DFT results

Formula	Symmetry	Theory	Remark	ΔHf [eV/atom]
Sc2RuAlO6	P4/mmm	SevenNet-l3i5 (machine-learned potential)	-	-2.1
trigonal AlAs3Ga2	P3m1, No. 156	PET-OMat-S (machine-learned potential)	-	-0.4
monoclinic Ge2O6Sn	C2, No. 5	PBE	-	-1.5
monoclinic Co2GeNi2Si3	Pm, No. 6	RPBE	-	-0.4
rhombohedral GaIn2O6Sc	R3, No. 146	MACE-MPA-0 (machine-learned potential)	-	-2.2
ReSSe	R3m	r2SCAN	doubtful: it includes the strain energy of another functional's geometry	-0.2
orthorhombic CdLaNiSi	Cmmm, No. 65	PBE	-	-0.5
Cd3ZnN	Pm-3m	PBE	-	0.5